Calculated properties

wurtzite AlN with Ca on 16.7% of the cation sites and Zr on 16.7% of the cation sites ((0001) film at -3% biaxial strain, one quasi-random Al32Ca8Zr8N48 cell) was studied in r²SCAN+rVV10, where its mean Born effective charge of Al (perpendicular to c) equals 2.62 e, its mean Born effective charge of Al (along c) equals 2.73 e, its mean Born effective charge of Ca (perpendicular to c) equals 2.23 e, its mean Born effective charge of Ca (along c) equals 2.23 e, its mean Born effective charge of Zr (perpendicular to c) equals 3.85 e and its mean Born effective charge of Zr (along c) equals 3.96 e.
AlN (wurtzite, P6_3mc) ((0001) film at -2% biaxial strain) was studied in r²SCAN+rVV10, where its mean Born effective charge of Al (perpendicular to c) equals 2.52 e, its mean Born effective charge of Al (along c) equals 2.66 e, its mean Born effective charge of N (perpendicular to c) equals -2.52 e and its mean Born effective charge of N (along c) equals -2.66 e.
Within r²SCAN+rVV10, Zn and Si co-doped wurtzite AlN (8.33% and 8.33% of cation sites, respectively) ((0001) film at +1% biaxial strain, one quasi-random Al40Zn4Si4N48 cell) is found to have a mean Born effective charge of Al (perpendicular to c) of 2.56 e, a mean Born effective charge of Al (along c) of 2.72 e, a mean Born effective charge of Zn (perpendicular to c) of 1.77 e, a mean Born effective charge of Zn (along c) of 1.90 e, a mean Born effective charge of Si (perpendicular to c) of 3.08 e and a mean Born effective charge of Si (along c) of 3.34 e.
wurtzite AlN with Gd on 33.3% of the cation sites ((0001) film at 0% biaxial strain, one quasi-random Al32Gd16N48 cell) was studied in r²SCAN+rVV10, where its mean Born effective charge of Al (perpendicular to c) equals 2.64 e, its mean Born effective charge of Al (along c) equals 2.74 e, its mean Born effective charge of Gd (perpendicular to c) equals 3.21 e, its mean Born effective charge of Gd (along c) equals 3.37 e, its mean Born effective charge of N (perpendicular to c) equals -2.83 e and its mean Born effective charge of N (along c) equals -2.95 e.
yttrium-doped wurtzite Al₀.₇₅Sc₀.₂₅N (8.33% of cation sites) ((0001) film at +1% biaxial strain, one quasi-random Al32Sc12Y4N48 cell) was studied in r²SCAN+rVV10, where its mean Born effective charge of Al (perpendicular to c) equals 2.64 e, its mean Born effective charge of Al (along c) equals 2.75 e, its mean Born effective charge of Y (perpendicular to c) equals 3.19 e, its mean Born effective charge of Y (along c) equals 3.38 e, its mean Born effective charge of Sc (perpendicular to c) equals 2.99 e and its mean Born effective charge of Sc (along c) equals 3.33 e.
wurtzite AlN with Sr on 25% of the cation sites and Hf on 25% of the cation sites (stress-free, one quasi-random Al24Sr12Hf12N48 cell) was studied in r²SCAN+rVV10, where its mean Born effective charge of Al (perpendicular to c) equals 2.68 e, its mean Born effective charge of Al (along c) equals 2.81 e, its mean Born effective charge of Sr (perpendicular to c) equals 2.33 e, its mean Born effective charge of Sr (along c) equals 2.37 e, its mean Born effective charge of Hf (perpendicular to c) equals 3.55 e and its mean Born effective charge of Hf (along c) equals 3.65 e.
Be and Si co-doped wurtzite AlN (16.7% and 16.7% of cation sites, respectively) (stress-free, one quasi-random Al32Be8Si8N48 cell) was studied in r²SCAN+rVV10, where its mean Born effective charge of Al (perpendicular to c) equals 2.56 e, its mean Born effective charge of Al (along c) equals 2.73 e, its mean Born effective charge of Be (perpendicular to c) equals 1.80 e, its mean Born effective charge of Be (along c) equals 1.84 e, its mean Born effective charge of Si (perpendicular to c) equals 3.08 e and its mean Born effective charge of Si (along c) equals 3.23 e.
Within r²SCAN+rVV10, wurtzite Al0.67Sc0.33N with Si on 4.17% of the cation sites and C on 4.17% of the anion sites (stress-free, one quasi-random Al30Sc16Si2C2N46 cell) is found to have a mean Born effective charge of Al (perpendicular to c) of 2.63 e, a mean Born effective charge of Al (along c) of 2.74 e, a mean Born effective charge of Sc (perpendicular to c) of 3.02 e, a mean Born effective charge of Sc (along c) of 3.34 e, a mean Born effective charge of Si (perpendicular to c) of 3.21 e and a mean Born effective charge of Si (along c) of 3.16 e.
Within r²SCAN+rVV10, zirconium-doped wurtzite Al₀.₇₅Sc₀.₂₅N (6.25% of the cation sites) with 2.08% compensating cation vacancies ((0001) film at -3% biaxial strain, one quasi-random Al32Sc12Zr3N48 cell) is found to have a mean Born effective charge of Al (perpendicular to c) of 2.63 e, a mean Born effective charge of Al (along c) of 2.72 e, a mean Born effective charge of Sc (perpendicular to c) of 3.06 e, a mean Born effective charge of Sc (along c) of 3.27 e, a mean Born effective charge of Zr (perpendicular to c) of 3.93 e and a mean Born effective charge of Zr (along c) of 4.61 e.
Within r²SCAN+rVV10, monoclinic P21/c HfO₂ with 12.5% cation-site Al doping and 3.12% of O sites vacant for charge compensation (clamped to the polar phase's (001) plane at +2% biaxial strain, in its own lowest orientation, one quasi-random Hf28Al4O62 cell) is found to have a mean Born effective charge of Al of 3.32 e, a mean Born effective charge of Hf of 5.05 e and a mean Born effective charge of O of -2.50 e.
wurtzite AlN with 8.33% of the anions replaced by As (stress-free, Al48N44As4 cell) was studied in r²SCAN+rVV10, where its mean Born effective charge of Al (perpendicular to c) equals 2.56 e, its mean Born effective charge of Al (along c) equals 2.76 e, its mean Born effective charge of N (perpendicular to c) equals -2.66 e, its mean Born effective charge of N (along c) equals -2.80 e, its mean Born effective charge of As (perpendicular to c) equals -1.52 e and its mean Born effective charge of As (along c) equals -2.29 e.
Within r²SCAN+rVV10, wurtzite-phase Al₀.₆₇Sc₀.₃₃N in which 4.17% of the anions are replaced by carbon and 4.17% by oxygen (stress-free, one quasi-random Al32Sc16C2N44O2 cell) is found to have a mean Born effective charge of Al (perpendicular to c) of 2.63 e, a mean Born effective charge of Al (along c) of 2.72 e, a mean Born effective charge of Sc (perpendicular to c) of 3.00 e, a mean Born effective charge of Sc (along c) of 3.43 e, a mean Born effective charge of N (perpendicular to c) of -2.78 e and a mean Born effective charge of N (along c) of -2.96 e.
Within r²SCAN+rVV10, wurtzite AlN with Ca on 4.17% of the cation sites and Hf on 4.17% of the cation sites (stress-free, one quasi-random Al44Ca2Hf2N48 cell) is found to have a mean Born effective charge of Al (perpendicular to c) of 2.55 e, a mean Born effective charge of Al (along c) of 2.71 e, a mean Born effective charge of Ca (perpendicular to c) of 2.16 e, a mean Born effective charge of Ca (along c) of 2.22 e, a mean Born effective charge of Hf (perpendicular to c) of 3.45 e and a mean Born effective charge of Hf (along c) of 4.00 e.
Hf₀.₅Zr₀.₅O₂ (polar orthorhombic Pca2₁) doped with Al on 6.25% of the cation sublattice and charge-balanced by vacancies on 1.56% of O sites ((111) film at +1% biaxial strain, one quasi-random Hf15Zr15Al2O63 cell) was studied in r²SCAN+rVV10, where its mean Born effective charge of Al equals 3.35 e, its mean Born effective charge of Hf equals 5.20 e, its mean Born effective charge of Zr equals 5.28 e and its mean Born effective charge of O equals -2.60 e.
Within r²SCAN+rVV10, lutetium-doped wurtzite AlN (8.33% of cation sites) (stress-free, one quasi-random Al44Lu4N48 cell) is found to have a mean Born effective charge of Al (perpendicular to c) of 2.56 e, a mean Born effective charge of Al (along c) of 2.71 e, a mean Born effective charge of Lu (perpendicular to c) of 2.82 e, a mean Born effective charge of Lu (along c) of 3.09 e, a mean Born effective charge of N (perpendicular to c) of -2.58 e and a mean Born effective charge of N (along c) of -2.74 e.
Within r²SCAN+rVV10, Zn and Hf co-doped wurtzite AlN (8.33% and 8.33% of cation sites, respectively) ((0001) film at -2% biaxial strain, one quasi-random Al40Zn4Hf4N48 cell) is found to have a mean Born effective charge of Al (perpendicular to c) of 2.57 e, a mean Born effective charge of Al (along c) of 2.71 e, a mean Born effective charge of Zn (perpendicular to c) of 1.74 e, a mean Born effective charge of Zn (along c) of 1.96 e, a mean Born effective charge of Hf (perpendicular to c) of 3.55 e and a mean Born effective charge of Hf (along c) of 4.10 e.
Within r²SCAN+rVV10, Al,F-codoped t-ZrO₂ (P42/nmc) with 6.25% Al on the cation sublattice and 3.12% F on the anion sublattice (stress-free, one quasi-random Zr30Al2O62F2 cell) is found to have a mean Born effective charge of Al of 3.26 e, a mean Born effective charge of Zr of 5.36 e, a mean Born effective charge of O of -2.65 e and a mean Born effective charge of F of -1.52 e.
Within r²SCAN+rVV10, scandium-doped wurtzite AlN (50% of cation sites) ((0001) film at -3% biaxial strain, one quasi-random Al24Sc24N48 cell) is found to have a mean Born effective charge of Al (perpendicular to c) of 2.68 e, a mean Born effective charge of Al (along c) of 2.79 e, a mean Born effective charge of Sc (perpendicular to c) of 3.05 e, a mean Born effective charge of Sc (along c) of 3.20 e, a mean Born effective charge of N (perpendicular to c) of -2.86 e and a mean Born effective charge of N (along c) of -2.99 e.